Calculated properties

1. Ge3Si2C in P3m1: MS1 density of states within about 0.2 eV of the Fermi energy 0.076 states/eV per atom
2. PtCo<sub>5</sub>NbTi in Pmm2: DFT (r2SCAN) atomic volume 12.1 Å3/atom
3. palladium monogermanide (PdGe) in F-43m: hybrid DFT (HSE06) enthalpy of formation -0.01 eV/atom
4. Cu<sub>3</sub>Fe<sub>4</sub>YO<sub>12</sub> in Im-3, spins up-up-down-down: hybrid DFT (HSE06) net magnetization 0.00 μ_B/atom